We ran GGA-PBEsol on BaNiRuGe2 (space group #22) and found that its D(E) averaged from about 0.4 eV below to about 0.4 eV above EF is 0.400 states/eV per atom and its Γ-point frequency of the computational cell's topmost phonon branch is 289.8 cm-1.
We ran GGA-PBEsol on BaYO2Cl (space group #99) and found that its enthalpy of formation is -3.08 eV atom⁻¹.
When ordered Mg0.5Cd0.5GeP2 (space group #82) (cell parameters taken from MgCdSi2P4) is calculated with HSE, the calculated min. direct gap is 1.980 eV.
When LiAlS2 (space group #122) is calculated with GGA-PBEsol, the θD^el is 395.2 K.